Q: What does PBEsol on rescaled r²SCAN geometries give for C trapped at a vacancy of Si in NbSi2 [P6222] (C next to 3 Si) (remark: not checked against measurements)?
A: The interstitial C–vacancy binding energy without zero-point correction (positive = attractive) is 1.73 eV and the Eb(C–vacancy) for interstitial C (positive = bound, incl. r²SCAN ZPE) is 1.72 eV.

Task: estimate the r²SCAN+rVV10 on rescaled r²SCAN geometries result for C trapped at a vacancy of Mo in MoN [Pnma] (C next to 1 N, host N displaced off the lattice sites) (remark: not checked against measurements).
Answer: interstitial C–vacancy binding energy without zero-point correction (positive = attractive) 0.85 eV and Eb(C–vacancy) for interstitial C (positive = bound, incl. r²SCAN ZPE) 0.83 eV